Calculated properties

Crystal	Space group	Method	Result
C12H12ClN3O5	P-1	r2SCAN+rVV10	2p-projected electron count per C site in the occupied bands 2.7; band center ε_2p − E$_{VBM}$ of occupied C states -5.04 eV; 1s-projected electron count per H site in the occupied bands 0.7; band center ε_1s − E$_{VBM}$ of occupied H states -5.48 eV; 2p-projected electron count per O site in the occupied bands 4.4; band center ε_2p − E$_{VBM}$ of occupied O states -3.65 eV
Sc2ZnIn	Fm-3m	DFT (r2SCAN)	unscreened Drude plasma frequency ħω_p 3.22 eV; lowest volume plasmon energy E$_{p}$ 12.86 eV; total solar absorptance of an opaque surface 47 %; luminous transmittance of a 10 nm thick film 24 %; average interband contribution to Im(ε) in the 800–2500 nm range 22